Simulation summary

Within DFT (r2SCAN), a V_Ga–H complex near the a-Al2O3/a-InGaZnO4 interface (within non-crystalline InGaZnO4, 2.2 Å from interface no. 1) (remark: one site in one model; the glass itself may hold the carrier; the passivant doesn't stay bonded at the defect; includes a wider rearrangement of the stack; an unsure charge correction; the same calculation in HSE06 missed its lab check) is found to have a transition level above valence band of amorphous InGaZnO4 (+4/+2) of 0.08 eV.
Within DD-PBE0 on HSE06 geometries, an arsenic–fluorine defect pair (As_N–F_N) in wurtzite GaN (charge +1, spin 1/2, about C1 symmetry, nucleus: Ga with 4 N at 1.94 to 1.96 Å, 3.15 Å from the atom with the most spin) (remark: this charge is never the stable one) is found to have a quadrupole coupling eQVzz/h of ⁶⁹Ga of 5.45 MHz and a net spin on the atom (in its Voronoi cell) of 0.007 electrons.